Computed values

Crystal	Symmetry	Case	Method	Remark	Result
RbCoSiO4	Pnma	-	PBE+U	-	E_f -2.32 eV/atom
CsKAgScCl6	F-43m, No. 216	-	PET-OMAD-S (machine-learned potential)	-	atomic volume 27.0 Å^3/atom
PdNiV	P4/nmm, No. 129	-	DFT-r2SCAN	-	total magnetic moment per atom 0.49 μ_B/atom
VO2 (vanadium dioxide)	P4_2/mnm, No. 136	lattice fixed to that of TaO2	DFT-PBE	-	total magnetic moment per atom 0.33 μ_B/atom
TaTi3Si4	Pmmm, No. 47	ε_biax = +1.5% in the (001) plane	DFT-r2SCAN	-	N(E) within ~0.2 eV of E_F 0.563 states/eV per atom; E_strain 3.059 meV per atom; mean in-plane stress σ_∥ (positive = tensile) 2.330 GPa
SrAg4AsSb	R3m, No. 160	-	PET-OMAD-S (machine-learned potential)	-	elastic constant C44 11.44 GPa; Poisson's ratio (Hill) 0.405; aggregate compressional wave velocity V_P 3.136 km/s; polycrystalline transverse sound velocity 1.254 km/s; Debye temperature from elastic wave velocities 152.7 K
α-SnO	P4/nmm	started as P4/nmm	DFT (LDA)	doubtful: it includes the strain energy of another functional's geometry	ΔE relative to Cmce (form 1) -141.1 meV per atom
La2YScO6	P3m1, No. 156	-	DFT-r2SCAN	-	E_f -3.69 eV/atom